First-principles data

baddeleyite-type HfO₂, zirconium–tungsten defect pair (Zr_Hf–W_Hf), charge +1, spin 1/2, about C1 symmetry, nucleus: Hf with 7 O at 2.04 to 2.28 Å, 3.41 Å from the atom with the most spin | HSE06 hybrid DFT (remark: hardly checked against measurements for such a metal; the isotropic part lacks core polarization) | isotropic ¹⁷⁷Hf hyperfine coupling a: 7.45 MHz | axial ¹⁷⁷Hf hyperfine coupling b (A∥ = a + 2b): 0.66 MHz
(101)-oriented alpha-cristobalite SiO₂ with 4.9 Q3 Si-OH surface sites per nm², band of the torsion of OH bonded to Zr (one mode per cell) at the reacting site after the step Zr-O-H* + HfCl4 → Zr-O-HfCl3* + HCl (earlier: ZrCl4 binds at O-H and loses Cl as HCl, then H2O replaces the grafted group's Cl with OH, releasing HCl (three times)), 1.6 nm² cell | DFT (PBEsol) (remark: not checked against measurements; the product may have lower forms; less sure, as it couples to atoms that were held) | infrared intensity (per cell, field normal to the surface): 1.8 km/mol
Si(001) 2×1 surface with the first layer replaced by Ge, without co-adsorbates, reaction SiHCl2* → SiCl2* + H* (decomposition of an adsorbed fragment; the group's H moves to a surface Ge atom that is two bonds from its site) at the two atoms of one dimer (Ge-SiHCl2 and Ge-H), 2.36 nm² cell | HSE06-D3(BJ)//r2SCAN+rVV10 (remark: r2SCAN+rVV10 missed its lab check on barriers; a bare dimer is flat rather than buckled in some state; a lower path may exist; a spin crossing wasn't calculated; its electronic state is in doubt; the reference surface relaxed to a lower form) | activation barrier: 1.33 eV | reverse barrier: 0.49 eV
SiH₃N(CH₃)₂ on Si-terminated NiSi₂(111) with a preadsorbed PF₃ density of 1.7 × 10¹⁴ cm⁻², 1.15 nm² cell | rev-vdW-DF2 (remark: an adsorbed state may be short-lived) | net Bader charge on the adsorbate: -0.02 e | work function change on adsorption: -0.23 eV | highest harmonic wavenumber of the adsorbate: 3057 cm-1
SiCl(NH₂)₃ + NH₃ → Si(NH₂)₄ + HCl (gas-phase protonolysis) | transition-state theory with Eckart tunneling on ωB97M-V//ωB97X-D3(BJ) (remark: this method missed its lab check on rates) | log10 of the reaction probability per collision (100 °C, high-pressure limit): -8.9 | log10 of the reaction probability per collision (200 °C, high-pressure limit): -8.1 | log10 of the reaction probability per collision (300 °C, high-pressure limit): -7.6 | log10 of the reaction probability per collision (400 °C, high-pressure limit): -7.2
β-Ga₂O₃ (space group C2/m) doped with 6.3×10²⁰ cm⁻³ Tl substituting for 1.67% of the Ga, periodic array of neutral dopants, site beside 6 O, at the undoped r2SCAN lattice, site symmetry m, no spin-orbit coupling | TASK on r2SCAN geometries (remark: the same calculation in HSE06 missed its lab check; another form is close in energy, and other methods may prefer it) | calculated change in the band gap on doping (between the host-like band edges): -0.143 eV
C interstitial near the SiO₂/4H-SiC(112̄0) interface, 2.5 Å into the amorphous SiO2 from interface 2, bonded to 2 O + 1 Si at charge +2, bonded to 2 O + 1 Si at charge -2 | r2SCAN meta-GGA (remark: one site in one model; includes a wider rearrangement of the stack; its rebonding leaves an atom further out short of a bond; the same calculation in HSE06 missed its lab check) | transition level above valence band of 4H-SiC (0/-1): 2.28 eV
H abstraction from H₂O* forming OH* and H* on Ru(101̄5) functionalized with 1.8 acac per nm², 1.69 nm² cell, acac: acetylacetonate | rev-vdW-DF2 | magnitude of the transition state's imaginary frequency (rigid slab): 1030 cm-1 | net Bader charge on the adsorbate in the transition state: -0.29 e | zero-point correction to the forward barrier: -0.20 eV